Computed values

reaction Ru(acac)2(CO)2* → Ru(acac)2(CO)* + CO* on Ru(0001) precovered with 7.5 H per nm², 1.59 nm² cell, acac: acetylacetonate
functional: rev-vdW-DF2
Ru-C distance in the transition state (breaking bond): 2.54 Å
magnitude of the transition state's imaginary frequency (rigid slab): 102 cm-1
net Bader charge on the adsorbate in the transition state: -1.04 e
zero-point correction to the forward barrier: -0.02 eV